Relaxed structures from a DFT study of the reaction Ti(N(CH3)2)2Cl2* → Ti(CH3NCH2)(N(CH3)2)Cl2* + H* on Si-terminated C54-TiSi2(111) precovered with 13.9 H per nm²

They can include metastable forms and reference structures, such as a clean host or a free molecule. Learned potentials proposed many of the starting structures, and made any amorphous part.

A slab (H19Si48Ti24), relaxed in rev-vdW-DF2 with the first 30 atoms held:
91
Lattice="11.8869 0 0 -3.2621 11.4608 0 0 0 27.5" pbc="T T F"
Si 0.07 2.651 6
Si 6.014 2.651 6
Si 2.945 6.471 6
Si 8.889 6.471 6
Si -0.123 10.292 6
Si 5.82 10.292 6
Si 3.042 1.896 6.934
Si 8.986 1.896 6.934
Si -0.026 5.716 6.934
Si 5.917 5.716 6.934
Si 2.849 9.536 6.934
Si 8.792 9.536 6.934
Ti 5.072 0.384 7.256
Ti 11.016 0.384 7.256
Ti 2.004 4.204 7.256
Ti 7.947 4.204 7.256
Ti -1.065 8.024 7.256
Ti 4.879 8.024 7.256
Ti -0.968 3.448 8.19
Ti 4.975 3.448 8.19
Ti 1.907 7.269 8.19
Ti 7.85 7.269 8.19
Ti -1.162 11.089 8.19
Ti 4.782 11.089 8.19
Si 1.062 1.936 8.512
Si 7.005 1.936 8.512
Si 3.937 5.757 8.512
Si 9.88 5.757 8.512
Si 0.868 9.577 8.512
Si 6.812 9.577 8.512
Si 4.033 1.193 9.443
Si 9.965 1.201 9.432
Si 0.951 5.024 9.418
Si -2.092 8.824 9.439
Si 3.828 8.826 9.431
Si 6.877 5.014 9.454
Si 2.901 3.448 9.699
Si 8.86 3.451 9.714
Si -0.119 7.25 9.741
Si 5.801 7.265 9.702
Si 2.725 11.069 9.702
Si 8.66 11.059 9.688
Si -0.016 2.687 10.673
Si 5.946 2.719 10.706
Si 2.876 6.514 10.661
Si 8.849 6.529 10.696
Si -0.176 10.326 10.697
Si 5.748 10.336 10.68
Ti 1.951 1.102 10.954
Ti 7.92 1.144 10.986
Ti -1.062 4.976 10.995
Ti 1.791 8.776 10.973
Ti 7.743 8.799 10.959
Ti 4.855 4.994 11.094
Ti 4.974 0.388 11.936
Ti 10.908 0.363 11.915
Ti 1.87 4.137 11.945
Ti 4.795 8.052 11.911
Si 3.785 2.616 12.006
Si 9.814 2.692 12.02
Ti 7.858 4.224 11.952
Si 6.803 6.582 12.007
Ti -1.099 8.006 11.962
Si -2.252 10.299 12.002
Si 3.678 10.325 12.011
Si 0.962 6.489 12.217
H 4.929 4.922 12.949
Si 1.043 1.799 13.219
H 3.063 3.458 13.25
Si 0.922 9.521 13.246
Si 6.848 9.506 13.225
Si 7.035 1.868 13.253
Si 9.934 5.689 13.265
Si 3.553 5.771 13.255
H 0.797 3.368 13.429
H 3.826 7.334 13.43
H 11.386 1.437 13.484
H 5.471 1.53 13.487
H 6.874 3.43 13.507
H 8.365 5.369 13.489
H 9.759 7.26 13.5
H -0.629 9.155 13.501
H 5.28 9.18 13.454
H 0.702 11.089 13.468
H 6.642 11.077 13.453
H 1.634 1.434 14.548
H 7.6 1.437 14.573
H -1.419 5.268 14.601
H 1.51 9.126 14.567
H 7.394 9.107 14.563
H 3.688 5.47 14.726
